Cu2CrSe4 (I-42m), -1% uniaxial strain parallel to [001]
functional: optB88-vdW
remark: doubtful: the gap is so narrow that the bands may be crossed or inverted
calculated min. direct gap: 0.468 eV

SrLiP (P63/mmc), on the lattice of SrLiAs
functional: DFT-PBEsol
calculated min. direct gap: 1.391 eV

SnCdSeTe (P63mc), on the lattice of SnZnSeTe
functional: GLLB-SC
calculated min. direct gap: 1.030 eV

carbon diselenide (P42/mnm), pressure: 0.5 GPa
functional: HSE06+D3
calculated min. direct gap: 2.978 eV